Calculated properties

compound & space group & functional & enthalpy of formation [eV/atom] \\
\hline
ZrNb2Te6 & #12 & rev-vdW-DF2 & -0.56 \\